Computed values

[SevenNet-l3i5 (machine-learned potential)] orthorhombic TaNbAsP (space group Pmm2), ε_biax = -1% in the (001) plane (remark: without LO-TO splitting): top zone-centre optical mode = 350 cm⁻¹
[PET-OMat-S (machine-learned potential)] orthorhombic InGa2Sb3 (space group Imm2) (remark: without LO-TO splitting): top zone-centre optical mode = 201 cm⁻¹